First-principles data

| compound | case | functional | remark | ε∞ (mean) |
|---|---|---|---|---|
| m-phase Hf₀.₅Zr₀.₅O₂ (P21/c) with a titanium content of 12.5% of all cations | zero external stress, random alloy modelled by one Hf₁₄Zr₁₄Ti₄O₆₄ SQS | DFT-r2SCAN | not checked against measurements | 4.94 |
| ZrO₂ (polar orthorhombic, Pca2_1) co-doped with Gd on 3.12% and Ga on 3.12% of cation sites, with charge-compensating vacancies on 1.56% of the O sublattice | zero external stress, random alloy modelled by one Zr₃₀GdGaO₆₃ SQS | DFT (LDA) | not checked against measurements | 5.42 |
| tetragonal HfO₂ in P42/nmc with Si on 12.5% of cation sites, dopants filling adjacent cation planes in sequence, normal to b of the polar phase | fully relaxed Hf₂₈Si₄O₆₄ supercell | DFT (LDA) | not checked against measurements | 5.03 |
| polar orthorhombic ZrO₂ containing Si on 12.5% of the cation sites in a planar arrangement, adjacent cation planes normal to the a axis being filled in turn | fully relaxed Zr₂₈Si₄O₆₄ supercell | DFT (LDA) | not checked against measurements | 5.33 |
| P42/nmc-phase ZrO₂ with 6.25% Ge on the cation sublattice, dopants filling neighbouring cation planes one by one, the planes normal to the c axis of the polar phase | fully relaxed Zr₃₀Ge₂O₆₄ supercell | DFT-r2SCAN | not checked against measurements | 5.02 |
| tetragonal (P42/nmc) HfO₂ co-doped with La on 6.25% and Si on 3.12% of the cation sites, with compensating vacancies on 1.56% of the O sites | zero external stress, random alloy modelled by one Hf₂₉La₂SiO₆₃ SQS | DFT-HSE06 | not checked against measurements; the tetragonal cell is distorted, and is tetragonal only on average; the cell is held, and may deform if free | 4.34 |
| tetragonal P42/nmc Hf₀.₅Zr₀.₅O₂ with Ca substituting 3.12% of the cation sites and charge-compensating vacancies on 1.56% of the O sites | lattice-matched to the polar phase's (001) plane under -2% biaxial strain, own minimum-energy orientation, cation disorder from a single Zr₁₆Hf₁₅CaO₆₃ SQS | DFT-r2SCAN | not checked against measurements | 4.85 |
| tetragonal P42/nmc ZrO₂ with Gd substituting 6.25% of the cation sites and charge-compensating vacancies on 1.56% of the O sites | lattice-matched to the polar phase's (111) plane under +1% biaxial strain, own minimum-energy orientation, cation disorder from a single Zr₃₀Gd₂O₆₃ SQS | DFT-r2SCAN | not checked against measurements; the tetragonal cell is distorted, and is tetragonal only on average | 4.97 |